r2SCAN meta-GGA run on Y5GaSe5 in C2/m, temperature: 300 (remark: without scattering by electrons; metallic, and in good metals electrons carry most of the heat; the lattice part leaves out scattering by electrons, so may be too high) finished: largest principal value of the r2SCAN BTE lattice thermal conductivity tensor at room temperature = 9.25 W/(m K), directionally averaged lattice thermal conductivity κ_l at room temperature for a monoisotopic composition (Peierls–Boltzmann equation, r2SCAN) = 7.38 W/(m K), r2SCAN-BTE κ_l ∥ a at room temperature = 5.79 W/(m K), b-axis lattice thermal conductivity at room temperature from the Boltzmann transport equation with r2SCAN = 9.25 W/(m K), c-axis κ_lat at room temperature from first-principles Boltzmann transport (r²SCAN) = 6.32 W/(m K)
r2SCAN meta-GGA run on lanthanum monogermanide in Pnma finished: formation energy per atom = -0.93 eV atom⁻¹
r2SCAN meta-GGA run on CuZn2AlSe4(102) surface in I-42m finished: γ_surf = 0.49 J/m²
the study of a defect (r2SCAN+rVV10, against HSE06's band edges) run on α-As2Te3 in C2/m, interstitial H finished: formation energy of the defect with the Fermi level at mid-gap, under growth conditions that favour it = 1.75 eV